Simulation summary

- HfNbSn2S4Se4 (P-1): rVV10 formation energy from the elements -0.75 eV atom⁻¹
- Sr2NiAu3Zn4 (Amm2): r²SCAN+rVV10 formation energy from the elements -0.43 eV atom⁻¹
- As2S2Se (R-3m): RPA@r²SCAN formation energy from the elements -0.08 eV atom⁻¹
- B5N2P2As (I-4m2): DFT (PBEsol) formation energy from the elements -0.20 eV atom⁻¹
- NbWGe2Si2 (P4mm): revTPSS formation energy from the elements -0.42 eV atom⁻¹
- Ag8BC3 (Pm-3m): r2SCAN meta-GGA formation energy from the elements 1.32 eV atom⁻¹
- AgTaCl6 (R-3): BEEF-vdW formation energy from the elements -1.25 eV atom⁻¹
- Sc3MgGa2 (P4/mmm): rVV10 (remark: doubtful: it includes the strain energy of another functional's geometry) formation energy from the elements -0.40 eV atom⁻¹